First-principles data

We ran r2SCAN on r2SCAN+rVV10 geometries on a surface O atom (bonded to 2 Sn, and to Si of the adsorbate; level with the adsorbate-free surface's top heavy atom) beside reacted SiMe3Cl (split into C3H9Si (on O) and Cl (on Sn)) on bare SnO2 rutile (110) surface (surface concentration Γ = 0.78 nm⁻²) (remark: other products may be lower) and found that its Bader charge on O in the ground state is -1.45 e and its Bader charge of O with the core hole (hole charge included) is -0.88 e.
When Rh in an interstitial position (Rh_i) in 4H-carborundum in P63mc, #186 (4H polytype, charge 0, spin 1/2, about C1 symmetry, nucleus: Rh with 4 C at 1.96 to 2.21 Å and 6 Si at 2.14 to 2.57 Å, part of the defect, 1.96 Å from the atom with the most spin) is calculated with PBEsol on HSE06 geometries, the integrated spin magnetization in the atom's Voronoi volume is 0.212 electrons.
We ran HSE06 on r2SCAN+rVV10 geometries on layered hexagonal phase of AlN containing magnesium at 8.33% and zirconium at 8.33% of the cation sites, constrained to stay flat (in-plane lattice fixed to that of wurtzite (0001) at +2% biaxial strain, one Al40Mg4Zr4N48 special quasirandom structure) (remark: not checked against measurements) and found that its energy relative to the wz film is 190.5 meV per formula unit.
We ran HSE06 on r2SCAN geometries on a Zn atom (bonded to 4 O; 2.61 Å from the defect) at interstitial H (charge -1; as a hydroxyl; nearest metals Zn at 2.5 Å, Zn at 2.6 Å, Zn at 2.7 Å, Zn at 2.7 Å and In at 2.9 Å) in indium zinc oxide (amorphous, 1 In per 3 Zn) (remark: such values missed their lab check; a learned potential made the glass; it may ionize in a larger cell; metals trap two of the electrons, and in HSE06 such forms are almost never as stable as charge +1; includes a lasting rearrangement of the glass) and found that its ⁶⁷Zn NQCC (C_Q) is 28.2 MHz.